Simulation summary

monoclinic C2H3KN4O4 [P2_1/c, no. 14]
functional: r2SCAN+rVV10
hole mass (along b): 3.5 m_e
hole mass (at 2° from c): 7.4 m_e
hole mass (at 2° from the normal to the bc plane): 29 m_e

triclinic PaSe2BrCl [P-1, no. 2]
functional: r2SCAN+rVV10
hole mass (at 18° from the normal to the ac plane): 1.8 m_e
hole mass (at 14° from a): 9.9 m_e

triclinic C20H36N2O4 [P-1, no. 2]
functional: r2SCAN+rVV10
hole mass (at 15° from b): 11 m_e

orthorhombic Rb2Li5B7O14 [Ama2, no. 40]
functional: DFT-r2SCAN
hole mass (along b): 4.5 m_e
hole mass (along c): 9.2 m_e

Rb2PbCe2S6 [C2/m]
functional: r2SCAN+rVV10
hole mass (along a): 2.5 m_e
hole mass (along b): 3.8 m_e

Sr2SI2 [R-3m]
functional: r2SCAN+rVV10
hole mass (in the ab plane): 1.5 m_e
hole mass (along c): 1.1 m_e

monoclinic cesium sodium neptunium telluride (Cs3NaNp2Te6) [C2/m, no. 12]
functional: r2SCAN+rVV10
hole mass (at 18° from c): 6.3 m_e
hole mass (along b): 6.8 m_e
hole mass (at 18° from the normal to the bc plane): 12 m_e

monoclinic sodium cadmium manganese bromide (NaCd2MnBr8) [P2/m, no. 10]
functional: r2SCAN+U+rVV10
hole mass (at 17° from the normal to the bc plane): 2.6 m_e
hole mass (at 17° from c): 6.8 m_e
hole mass (along b): 10 m_e